hydroxylated TiO2(001) (anatase), 4.7 terminal OH nm⁻², etch step *Ti + *OH + HF(g) + HF(g) → *Ti-F + HF(g) + H2O(g) (HF turning OH into H2O, with a second HF as the proton's relay), cell area 1.28 nm² | ωB97M-V//r2SCAN+rVV10 (remark: not checked against measurements; other bonds change too) | reverse reaction barrier with the products still adsorbed 0.44 eV | overall activation energy with desorption included, taken as the largest climb from any state to a later one 0.67 eV
unfunctionalized TiN(100), ordered monolayer of the phosphonic acid C10H6F17O3P (R-PO(OH)2 → RPO3H* + ½ H2, R = 1H,1H,2H,2H-perfluorodecyl), Γ = 2.8 molecules nm⁻², 1/cell | r2SCAN+rVV10 on rev-vdW-DF2 geometries (remark: this kind of calculation missed its lab check; such changes were mostly too negative) | ΔΦ 1.09 eV
amorphous InGaZnO4 of low density (5.53 g/cm³), O atom (bonded to 1 In, 1 Ga and 2 Zn; 3.86 Å from the defect) at interstitial H (charge +1; as a hydroxyl; nearest metals Ga at 2.4 Å, In at 2.7 Å, Ga at 2.8 Å, Zn at 2.9 Å and In at 3.5 Å) | LAK on r2SCAN geometries (remark: such values missed their lab check; a learned potential made the glass) | ¹⁷O quadrupole coupling constant (C_Q) -1.76 MHz
[Cu(OH)(H2O)5]⁺(aq), six-coordinate octahedral, total spin 1/2 | ωB97M-V/SMD//B3LYP-D4 with no outer waters | energy of the highest occupied molecular orbital -10.103 eV | LUMO level (possibly a diffuse orbital) -0.353 eV | implicit-solvent free energy of solvation -352.3 kJ mol⁻¹ | dipole moment about the center of mass 8.16 D
hydrogenated amorphous carbon with 36 atomic percent hydrogen (simulated as C96H54), one Xe atom, TS geometry, diffusion bottleneck of a single cell, 17-atom C ring, center 1.47 Å from the nearest atom of the guest-free host, shortest contact d(Xe–H) = 2.27 Å | r2SCAN+rVV10 (remark: the glass is a bond-switching model) | net atomic charge on Xe (Bader) 0.08 e | max. glass-atom displacement 1.02 Å | energy cost of deforming the glass 2.14 eV
GaP (F-43m), slip by 1/2[1-10] on (111), in the shuffle set, with 2×10²⁰ free holes per cm³ | PBEsol on r2SCAN geometries (remark: not checked against measurements) | unstable stacking-fault energy, also relaxed sideways 1260 mJ/m²
initially bare Cu(110), after adsorbing 8.4 O per nm², 0.72 nm² cell | r2SCAN+rVV10 (remark: a rebuilt layer, which a real surface needn't reach; this method missed its lab check on level shifts) | φ 4.82 eV | work function change relative to the unmodified surface 0.28 eV
a-SiO2, reaction Si-O + HBr → Si-Br + H-O of one molecule with one Si-O bond, one scissile bond of 1.63 Å selected for a low-lying transition state, with 4 O around the target Si and 2 Si around the leaving O, whose other bond is at 122° to it | r2SCAN+rVV10 (remark: a learned potential made the glass; rough, as the saddle's unstable mode wasn't resolved) | transition-state ΔZPE with respect to the free molecule and the bare glass 0.12 eV
rock salt AlN with Ca on 18.8% of the cation sites and compensating vacancies on 6.25% of the N sites, stress-free, one quasi-random Al39Ca9N45 cell | HSE06 on r2SCAN+rVV10 geometries (remark: this method missed its lab check) | calculated energy gap (counting any defect levels) 2.86 eV
amorphous In-Ga-Zn-O (In:Ga:Zn = 4:1:1), O atom (bonded to 3 In and 1 Zn at 1.99 to 2.40 Å), defect-free, melt-quenched sample 3 | r2SCAN with semicore states (remark: such values missed their lab check; a learned potential made the glass) | ¹⁷O quadrupole coupling constant (C_Q) -2.55 MHz
amorphous In-Ga-Zn-O (In:Ga:Zn = 10:1:1), O atom (bonded to 3 In at 2.00 to 2.15 Å), defect-free, melt-quenched sample 1 | r2SCAN with semicore states (remark: such values missed their lab check; a learned potential made the glass) | ¹⁷O quadrupole coupling constant (C_Q) 4.94 MHz
Mo (Im-3m), Al-C pair (Al on Mo's site and interstitial C), 108-site supercell, 1.90 Å apart, sharing 4 host neighbours, C beside 5 Mo | r2SCAN | change in total relaxation volume on association of the two defects -2.1 Å³ | largest displacement among the host lattice atoms 0.33 Å | q_Bader(Al) 1.63 e | nearest Al–Mo separation 2.61 Å | Al off-site displacement 0.37 Å | q_Bader(C) -1.83 e
B–V pair (neutral atoms, isolated), lowest electronic state found, interaction energy divided by the bare nuclear Coulomb repulsion | scalar-relativistic r2SCAN (remark: not checked against measurements) | screening function at r = 0.1 Å 0.511 | screening function at r = 0.125 Å 0.449 | screening function at r = 0.15 Å 0.397 | screening function at r = 0.2 Å 0.313 | screening function at r = 0.25 Å 0.245 | screening function at r = 0.3 Å 0.193
reaction of surface-bound Mo(NH2)(OH) with one hydrogen adatom that leaves Mo(NH2) and H2O adsorbed on the Mo/N-terminated (001) face of beta-phase Mo2N | rev-vdW-DF2 (remark: this method puts whole depositions too far uphill; the program warned about an electronic state) | reaction energy for separately adsorbed reactants and products 1.74 eV
Pb-doped anatase TiO2 with 1 Pb substituting for Ti and 1 oxygen vacancy per 8 formula units, lowest-energy config. found, stress = 0, SG Cm | r2SCAN+rVV10 (remark: not checked against measurements; the anatase cell is partly reconstructed) | average Ti bond length 1.905 Å | shortest Ti bond length 1.780 Å | effective coordination number (ECoN) of Ti 5.2 | maximum displacement d_max of Ti from its ideal site 0.63 Å | average Pb bond length 2.445 Å | shortest Pb bond length 2.348 Å
the aqueous cleavage of the Si-O bond of Si(CH=CH2)(OH)2-OSiH3 (a cluster model of a low-k film or a silane's monolayer) by acid hydrolysis with H3O⁺, 3 further explicit waters, etchant at 1 mol/L, associative path | r2SCAN-D4/SMD//B3LYP-D4 (remark: this method missed its lab check; probably too high, as the hydronium must stay beside the bond) | reactant-complex free energy at 25 °C, referenced to the free reactants 27.5 kJ mol⁻¹ | Gibbs energy change at 25 °C on going from the separated reactants to transition state 1 (Si-O formation accompanied by 2 H transfers) 81.9 kJ mol⁻¹ | Gibbs free energy of the intermediate (adduct) relative to the separated reactants at 25 °C 81.5 kJ mol⁻¹ | ΔG(separated reactants → product complex) at 25 °C 40.9 kJ mol⁻¹